r²SCAN gives a Zn atom (bonded to 4 O; 3.63 Å from the defect) at interstitial H (charge -1; as H on metal; nearest metals Ga at 1.6 Å, In at 2.4 Å, Zn at 2.9 Å, Ga at 2.9 Å and Ga at 3.0 Å) in amorphous InGaZnO_x (In/Ga/Zn molar ratio 1/3/6) (remark: such values missed their lab check; a learned potential made the glass; usually not the lowest form at this charge) a zinc-67 quadrupolar coupling C_Q of -17.2 MHz and a quadrupolar asymmetry parameter ηQ of 0.55.

r²SCAN predicts that an In atom (bonded to 5 O; 3.29 Å from the defect) at an O vacancy holding one H (charge +1; as H on metal; the missing O was bonded to 3 In; nearest metals In at 2.1 Å, In at 2.3 Å, In at 2.6 Å, In at 2.9 Å and In at 3.3 Å) in amorphous In-Ga-Zn oxide (In:Ga:Zn = 5:1:6) (remark: not checked against measurements; a learned potential made the glass; without the cell's charged background, about 0.2 eV higher per unit of positive charge; with the core hole its sign may differ) has a ΔEB(In 1s, initial state) with respect to the pristine-film In average of 0.16 eV and an In 1s binding energy shift without final-state effects, relative to the same atom in the absence of the defect of 0.06 eV.

HISS predicts that extra H atom at an interstitial site near the amorphous HfO2/amorphous Al2O3 interface (amorphous HfO2 layer, 4.5 Å away from interface 2, bonded to 1 oxygen when the charge is +1 and to 2 hafnium when it is -1) (remark: one site in one model; shallow levels aren't counted) has a lowest-formation-energy charge state with the Fermi level at the valence band edge of amorphous HfO2 of 1 e and an equilibrium charge state at EF = EC in a-HfO2 of -1 e.

HSE06 on r2SCAN geometries gives an In atom (bonded to 5 O; to 6 O without the defect; 2.53 Å from the defect) at an O vacancy holding one H (charge -1; as H on metal; the missing O was bonded to 1 In, 1 Ga and 2 Zn; nearest metals Zn at 1.9 Å, Zn at 1.9 Å, In at 2.5 Å, Ga at 2.9 Å and In at 3.4 Å) in amorphous InGaZnO_x (In/Ga/Zn molar ratio 1/1/2) (remark: such values missed their lab check, which had only other elements; a learned potential made the glass; it may ionize in a larger cell; metals trap two of the electrons, and in HSE06 such forms are almost never as stable as charge +1; includes a lasting rearrangement of the glass) a ¹¹⁵In quadrupolar coupling constant C_Q of -366 MHz.

RPBE on rescaled rev-vdW-DF2 geometries predicts that O in place of one Si atom in the top plane of the Mo/Si-terminated tetragonal MoSi2(110) surface (optimized geometry has O off its nominal site) (remark: the same calculation in rev-vdW-DF2 missed its lab check on pure metals) has a substitution energy ΔE_sub (O reservoir: H2O gas minus H2, Si reservoir: solid Si) of 0.38 eV and an E_segr from a like site at 4.5 Å depth to this site (negative if exothermic) of -3.68 eV.

rev-vdW-DF2 predicts that CH3CO(ads) → CH3C(ads) + O(ads) on the W(110) surface (remark: this method missed its lab check) has a forward activation barrier from the adsorbed reactant of 0.16 eV.

r²SCAN gives the Σ3 (112)[1-10] symmetric tilt grain boundary in CsCl-type NiAl with interstitial H (1 solute atom per 0.80 nm²) (remark: not checked against measurements) a lowest segregation energy relative to an interstitial site in bulk NiAl (negative = favored) of -0.36 eV.

r²SCAN gives a nitrogen interstitial neighboring an oxygen interstitial in 4H-SiC (4H polytype, charge +1, Cs symmetry, local vibrational mode: the 5th highest of 5 found about its light atoms, in a phonon gap) (remark: its lab check passed, but had no case like this) a harmonic wavenumber shift Δν on substituting ¹⁸O for ¹⁶O at the defect's oxygen site of -10.3 cm⁻¹ and a ²⁸Si→³⁰Si isotope shift of the harmonic frequency for one Si atom 1.63 Å from the defect's N of -5.0 cm⁻¹.